First-principles data

## diamond-cubic Ge (Fd-3m), vacancy of Ge, at the measured lattice, charge -4, atom: Ge with 4 Ge at 2.50 to 3.09 Å, 2.0 Å from the defect
DFT (r2SCAN) results
ground-state q_Bader(Ge): 0.07 e
defect-induced change in the Bader charge on germanium: 0.07 e